monoclinic HfO2(-111) with a hydroxylated surface of 2.3 μ1-OH and 2.3 bridging OH per nm², in which 3.1 OH per nm² were replaced by Cl, recoil ejection of HfCl2 from the surface, outward-normal kick to the whole HfCl2 group incl. shared ligands, 5 Hf-O and 3 Cl-Hf bonds to the surface, Hf 1.83 Å below the highest atom, 1.31 nm² cell, 0 K, one trajectory, 18.42 eV recoil, departing fragment = kicked atoms plus ligands that stayed on them, minus any that broke away / r2SCAN molecular dynamics / kinetic energy of the leaving fragment in the normal direction, t = 14.8 fs 16.09 eV / kinetic energy of the leaving fragment in the normal direction, t = 29.8 fs 12.55 eV / kinetic energy of the leaving fragment in the normal direction, t = 46.3 fs 9.61 eV / kinetic energy of the leaving fragment in the normal direction, t = 65.8 fs 7.30 eV / kinetic energy of the leaving fragment in the normal direction, t = 88.3 fs 5.09 eV / kinetic energy of the leaving fragment in the normal direction, t = 116.8 fs 3.27 eV
rearranged form of amorphous SiO2 with OH, then modified (added HCl: 1.4 per nm²), recoil ejection of SiCl(OH) from the surface, kick along the outward normal to the group SiCl(OH) as a whole, which has 2 Si-O bonds to the surface and whose Si lies 2.65 Å below the highest atom, 1.45 nm² cell at 0 K, one trajectory after a recoil of 17.84 eV, the departing fragment being the kicked atoms with any ligands that hung on them, less any that have broken away / r2SCAN molecular dynamics (remark: may be off, as the trajectory didn't conserve energy well; a learned potential made the glass) / kinetic energy of the leaving fragment in the normal direction, t = 170.2 fs 0.55 eV